DFT results

- Ta2Rh2In, (001)-oriented film, ~8 Å thick, indexed on the ordered crystal's axes, outermost Ta replaced by Nb: r2SCAN meta-GGA density of states within about 0.2 eV of the Fermi energy 1.005 states/eV per atom
- BaCu2O2 (I41/amd, #141), Co_Cu center, site fraction 1/12: r2SCAN+rVV10 substitution energy 0.32 eV
- YAgS2(110) (C2/m, #12), 11.5-Å-thick slab: HSE06 hybrid DFT E_vac − E_CBM 2.76 eV
- NaN3 (R-3m), (10-10) surface, 5.3 Å film: rMS-RPBEl (remark: doubtful: it includes the strain energy of another functional's geometry) E_surf 0.37 J m-2
- Pd4CoNi3Ge4 (I-42m, #121): SevenNet-l3i5 (machine-learned potential) bulk elastic modulus 168 GPa
- Sc12ZrIn3 (P4/mmm, #123), Zn_In center (site 2 of 2), site fraction 1/6: DFT (PBEsol) substitution energy 0.88 eV
- MoPd9Ag2 (P4/mmm, #123), neutral V_Pd center (site 1 of 4), 24-atom host supercell: BEEF-vdW density of states within about 0.4 eV of the Fermi energy 0.981 states/eV per atom
- Hf4GaSnN2 (P-6m2, #187): DFT (PBEsol) density of states within about 0.4 eV of the Fermi energy 0.348 states/eV per atom